Calculated properties

## Hf₂V₃Co in R-3m, no. 166, under uniaxial strain of -1% in the [11-20] direction
SevenNet-0 (machine-learned potential) results
remark: without LO-TO splitting
top zone-centre optical mode: 246 cm⁻¹

## Nb₂Pt in I4/mcm, no. 140
r2SCAN results
remark: without LO-TO splitting
top zone-centre optical mode: 264 cm⁻¹